LAK on r²SCAN geometries gives an In atom (with a share of the trapped electrons; neighbours O at 2.16, 2.18, 2.43 and 2.59 Å; nearest metal Ga at 2.75 Å; 1.73 Å from the defect) at an O vacancy holding one H (charge -1; as H on metal; the missing O was bonded to 1 In, 1 Ga and 1 Zn; nearest metals Ga at 1.4 Å, In at 1.7 Å, Zn at 2.2 Å, Zn at 3.3 Å and In at 3.5 Å) in InGaZnO4 in the amorphous phase (remark: such values missed their lab check, which had only other elements; a learned potential made the glass; metals trap two of the electrons, and in HSE06 such forms are almost never as stable as charge +1) a quadrupole coupling C_Q of ¹¹⁵In of -346 MHz and a field-gradient asymmetry η of 0.67.